Q: What does DFT-PBEsol give for Al5AsSb4 [Imm2] (remark: doubtful)?
A: The ε<sub>∞</sub> (isotropic average) is 11.76, the average κ<sub>L</sub> at 300 K is 25.07 W/(m K), the mean κ<sub>lat</sub> of the monoisotopic crystal at T = 300 K is 25.41 W/(m K) and the mean long-wavelength refractive index is 3.429.

Task: estimate the DFT-r2SCAN result for Cu<sub>2</sub>CdTiS<sub>4</sub> [I-42m] (-1.5% uniaxial strain along [100]) (remark: doubtful).
Answer: ε<sub>∞</sub> (isotropic average) 9.611 and mean long-wavelength refractive index 3.100

Q: What does DFT-r2SCAN give for CaGaTaO<sub>5</sub> [C2/c]?
A: The ε<sub>∞</sub> (isotropic average) is 3.888 and the mean long-wavelength refractive index is 1.972.

Q: What does DFT-PBEsol give for SrIn<sub>2</sub>O<sub>4</sub> [P2<sub>1</sub>/m]?
A: The ε<sub>∞</sub> (isotropic average) is 4.196 and the mean long-wavelength refractive index is 2.049.

Task: estimate the PBEsol+D3(BJ)+U result for CdSnTeO<sub>6</sub> [P312].
Answer: ε<sub>∞</sub> (isotropic average) 4.167, mean long-wavelength refractive index 2.041 and birefringence (n<sub>e</sub> − n<sub>o</sub>) -0.130

Task: estimate the DFT-PBEsol result for KAuI<sub>2</sub> [P6<sub>3</sub>/mmc].
Answer: ε<sub>∞</sub> (isotropic average) 2.816, mean long-wavelength refractive index 1.678 and birefringence (n<sub>e</sub> − n<sub>o</sub>) 0.400

Q: What does DFT-PBEsol give for PbHgSSe [P3m1] (remark: doubtful)?
A: The ε<sub>∞</sub> (isotropic average) is 13.31 and the mean long-wavelength refractive index is 3.649.

Q: What does DFT-r2SCAN give for BaSrPb<sub>4</sub>Te<sub>6</sub> [C2/m] (-3.6% uniaxial strain along [010], other dimensions held)?
A: The ε<sub>∞</sub> (isotropic average) is 13.08 and the mean long-wavelength refractive index is 3.617.

Task: estimate the DFT-PBEsol result for NaGaSe<sub>2</sub> [I4/mcm].
Answer: ε<sub>∞</sub> (isotropic average) 6.985, mean long-wavelength refractive index 2.643 and birefringence (n<sub>e</sub> − n<sub>o</sub>) 0.395

Q: What does PBEsol+D4 give for NaAuAl2Se4 [I-4] (remark: doubtful)?
A: The ε<sub>∞</sub> (isotropic average) is 7.046 and the mean long-wavelength refractive index is 2.654.

Q: What does DFT-PBEsol give for BaHfV<sub>2</sub>O<sub>8</sub> [P-3m1]?
A: The ε<sub>∞</sub> (isotropic average) is 3.928, the mean long-wavelength refractive index is 1.982, the birefringence (n<sub>e</sub> − n<sub>o</sub>) is -0.089 and the lowest ω<sub>opt</sub>(Γ) (< 0 if imaginary) is -25.68 cm-1.

Q: What does DFT-PBEsol give for Ba<sub>2</sub>SrAs<sub>2</sub> [P-3m1] (remark: doubtful)?
A: The ε<sub>∞</sub> (isotropic average) is 10.13 and the mean long-wavelength refractive index is 3.183.

Task: estimate the DFT-PBEsol result for Zn<sub>2</sub>TiGeO<sub>6</sub> [R3].
Answer: ε<sub>∞</sub> (isotropic average) 5.660, mean long-wavelength refractive index 2.379 and birefringence (n<sub>e</sub> − n<sub>o</sub>) -0.051

Q: What does HLE16 give for AgAlS<sub>2</sub> [P3m1] (+1.5% biaxial strain in the (11-20) plane)?
A: The ε<sub>∞</sub> (isotropic average) is 5.580 and the mean long-wavelength refractive index is 2.362.
Experimentally, unstrained AgAlS2 (chalcopyrite, I-42d) has a refractive index of 2.3.

Q: What does DFT-PBEsol give for NbGaCl<sub>6</sub> [R-3] (remark: doubtful)?
A: The ε<sub>∞</sub> (isotropic average) is 7.018 and the mean long-wavelength refractive index is 2.649.

Task: estimate the r2SCAN+D3(BJ)-ATM result for K<sub>3</sub>ScBr<sub>6</sub> [C2/m].
Answer: ε<sub>∞</sub> (isotropic average) 2.816 and mean long-wavelength refractive index 1.678

Q: What does DFT-PBEsol give for Lu<sub>2</sub>C<sub>3</sub>N<sub>6</sub> [R32]?
A: The ε<sub>∞</sub> (isotropic average) is 3.957, the mean long-wavelength refractive index is 1.989 and the birefringence (n<sub>e</sub> − n<sub>o</sub>) is 0.652.

Task: estimate the SOGGA result for Mg3Zn3HfO8 [C2/m].
Answer: ε<sub>∞</sub> (isotropic average) 4.181 and mean long-wavelength refractive index 2.045

Q: What does DFT-r2SCAN give for pyrochlore Lu2Hf2O7 [Fd-3m]?
A: The ε<sub>∞</sub> (isotropic average) is 4.279, the mean long-wavelength refractive index is 2.069 and the birefringence (n<sub>e</sub> − n<sub>o</sub>) is 0.000.

Q: What does r2SCAN+D3(BJ)-ATM give for RbTaF<sub>6</sub> [Fm-3m]?
A: The ε<sub>∞</sub> (isotropic average) is 1.665, the mean long-wavelength refractive index is 1.290 and the birefringence (n<sub>e</sub> − n<sub>o</sub>) is 0.000.

Task: estimate the DFT-PBEsol result for La<sub>2</sub>YCuO<sub>6</sub> [P2/m] (remark: doubtful).
Answer: ε<sub>∞</sub> (isotropic average) 6.166 and mean long-wavelength refractive index 2.483

Q: What does DFT-PBEsol give for LaBiO4 [I41/a] (on the lattice of LaSbO4) (remark: doubtful)?
A: The ε<sub>∞</sub> (isotropic average) is 5.937 and the mean long-wavelength refractive index is 2.437.

Q: What does DFT-PBEsol give for SrLi<sub>2</sub>GeS<sub>2</sub>Se<sub>2</sub> [C2]?
A: The ε<sub>∞</sub> (isotropic average) is 5.689 and the mean long-wavelength refractive index is 2.385.

Task: estimate the DFT-PBEsol result for CsRb<sub>2</sub>AuC<sub>4</sub>N<sub>4</sub> [Cc] (remark: doubtful: the cell isn't fully relaxed).
Answer: ε<sub>∞</sub> (isotropic average) 2.687 and mean long-wavelength refractive index 1.639